Calculated properties

6R-TaSe2 in R3m, no. 160 was studied in r²SCAN, where its density of states within about 0.4 eV of the Fermi level equals 0.533 states/eV per atom.
Mg2Zn2Al(100) in P4/mbm, no. 127 (16.5 Å thick film) was studied in HSEsol, where its computed band gap equals 0.00 eV.
NbVAl2 in P4/mmm was studied in HSEsol, where its density of states within about 0.4 eV of the Fermi level equals 0.480 states/eV per atom.
Within r²SCAN, TaFe2Pt(100) in I-4m2, no. 119 (7.4 Å thick film) is found to have a density of states within about 0.2 eV of the Fermi level of 0.721 states/eV per atom, a spin polarisation near the Fermi level of -38.43 % and a largest spin moment on one atom of 3.029 μB.
V_S^0 in Zn4SSeTe2 in Pmm2, no. 25 (32-atom cell, μi = μi(pure element)) was studied in r²SCAN, where its formation energy equals 3.93 eV.
ScTaCo2Bi2(010) in Pmn21, no. 31 (8.6 Å thick film) was studied in HSE06, where its computed band gap equals 0.47 eV.
Within r2SCAN+SOC, the (101) surface of Mg4ZrAg5 in P4/mmm (12.4 Å film) is found to have a work function of 3.82 eV.
Within PBEsol, Ti_Hf in HfZrCTe in P-3m1, no. 164 (1 in every 8 substituted) is found to have a density of states within about 0.4 eV of the Fermi level of 0.269 states/eV per atom.